Task: estimate the RPBE + defect scattering theory result for the P interstitial in dinickel silicide (space group Pnma) (remark: not checked against measurements; may not be converged with the cell's size; a host atom left its site as it relaxed).
Answer: Tr(Δρ_0)/(3c) (c → 0) 33.5 μΩ cm per at.%

Task: estimate the r2SCAN + defect scattering theory result for interstitial C in TiSi (space group Pnma) (remark: not checked against measurements; only the initial slope, as a whole at.% may add far less; another form has nearly the same energy).
Answer: Tr(Δρ_0)/(3c) (c → 0) 32.7 μΩ cm per at.%, residual resistivity increase per at.% of defects along [100], dilute limit 34.3 μΩ cm per at.%, residual resistivity increase per at.% of defects along [010], dilute limit 32.5 μΩ cm per at.% and c-axis residual resistivity per atomic percent in the dilute limit 31.3 μΩ cm per at.%

Q: What does RPBE + defect scattering theory give for an Al monovacancy in tantalum trialuminide (space group I4/mmm) (Al(4d) site in the D0_22 phase) (remark: not checked against measurements; only the initial slope, as a whole at.% may add far less; may not be converged with the cell's size; spin-orbit coupling would change it)?
A: The Tr(Δρ_0)/(3c) (c → 0) is 43.4 μΩ cm per at.%.

Q: What does LAK + defect scattering theory give for Sc-site Ge in scandium trialuminide (space group Pm-3m) (remark: not checked against measurements)?
A: The residual resistivity per atomic percent in the dilute limit is 11.9 μΩ cm per at.%.

Task: estimate the RPBE + defect scattering theory result for Y on Ta's site in Ta (space group Im-3m).
Answer: residual resistivity per atomic percent in the dilute limit 4.06 μΩ cm per at.%

Q: What does r2SCAN + defect scattering theory give for off-center Cl on the Si site in yttrium monosilicide (space group Cmcm) (remark: not checked against measurements)?
A: The Tr(Δρ_0)/(3c) (c → 0) is 39.1 μΩ cm per at.%, the residual resistivity increase per at.% of defects along [100], dilute limit is 61.2 μΩ cm per at.%, the residual resistivity increase per at.% of defects along [010], dilute limit is 44.6 μΩ cm per at.% and the c-axis residual resistivity per atomic percent in the dilute limit is 11.6 μΩ cm per at.%.

Q: What does r2SCAN + defect scattering theory give for Si on Ru's site in Ru2Al3 (space group I4/mmm) (remark: not checked against measurements)?
A: The Tr(Δρ_0)/(3c) (c → 0) is 56.3 μΩ cm per at.%, the residual resistivity increase per at.% of defects along [100], dilute limit is 38.9 μΩ cm per at.% and the c-axis residual resistivity per atomic percent in the dilute limit is 91.3 μΩ cm per at.%.

Q: What does r2SCAN + defect scattering theory give for the Cl interstitial in Al3 Hf1 (space group I4/mmm) (D0_22 structure) (remark: not checked against measurements; a host atom left its site as it relaxed)?
A: The Tr(Δρ_0)/(3c) (c → 0) is 23.6 μΩ cm per at.%, the residual resistivity increase per at.% of defects along [100], dilute limit is 23.1 μΩ cm per at.% and the c-axis residual resistivity per atomic percent in the dilute limit is 24.6 μΩ cm per at.%.